the reaction CH3N* → CH3* + N* on Mo/N-terminated β-Mo2N(001) by rev-vdW-DF2 (remark: not checked against measurements) => reaction energy with each species adsorbed separately -0.32 eV
CHC(C)NH2* → CC(C)NH2* + H* on Co(0001) by RPBE//rev-vdW-DF2 (remark: not checked against measurements) => reaction energy with each species adsorbed separately 0.16 eV
the reaction AlHCl2* → AlHCl* + Cl* on Rh(111) by optB88-vdW//rev-vdW-DF2 (remark: this method puts whole depositions too far uphill; a bond is so stretched that an adsorbate may be little more than its pieces) => reaction energy with each species adsorbed separately -0.10 eV
Ti(NH2)Cl2*-to-Ti(HCl)(NH)Cl* step over the N/Ti-terminated TiN(100) facet by rev-vdW-DF2 (remark: this method puts whole depositions too far uphill) => reaction energy with each species adsorbed separately 2.49 eV
the reaction RuF5* + AlH2* → RuF4* + AlH2F* on Ru(0001) by RPBE//rev-vdW-DF2 (remark: this method puts whole depositions too far uphill) => reaction energy with each species adsorbed separately -2.21 eV
a-Si3N4 slab terminated by NH2 (4.3 nm⁻²) and NH (4.3 nm⁻²), reaction N-H* + MoO2Br2 → N-MoO2Br* + HBr at a full inhibitor layer of acetylacetone (enol) (bound by Hacac + NH2* → C5H7O2* + NH3; 3.4 per nm²), lateral cell area: 1.16 nm² by rev-vdW-DF2//r²SCAN+rVV10 (remark: not checked against measurements; its edge-sharing tetrahedra may be unusually reactive; one patch of a glass that a learned potential made; other bonds change too; the slab has a lower form) => reaction energy from the separated reactants to the adsorbed products 0.37 eV
the reaction ScCl2* → ScCl* + Cl* on Al/Sc-terminated Al3Sc(111) by r²SCAN+rVV10//rev-vdW-DF2 (remark: this method puts whole depositions too far uphill) => reaction energy with each species adsorbed separately 0.91 eV
decomposition of surface-bound Ni(PF3) to Ni* and PF3* on Al/Ni-terminated NiAl (110) by rev-vdW-DF2 (remark: this method puts whole depositions too far uphill) => reaction energy with each species adsorbed separately 0.37 eV